Calculated properties

| Crystal | System | Functional | Remark | ¹¹⁵In NMR quadrupolar coupling parameter C_Q [MHz] |
|---|---|---|---|---|
| InGaZnO4 in the amorphous state | In atom (bonded to 6 O; to 5 O without the defect; 3.97 Å from the defect) at interstitial H (charge +1; as a hydroxyl; nearest metals In at 2.3 Å, Ga at 2.4 Å, In at 2.5 Å, Ga at 2.6 Å and Ga at 2.9 Å) | LAK on r2SCAN geometries | such values missed their lab check, which had only other elements; a learned potential made the glass; the sign means little, as η is near 1 | 255 |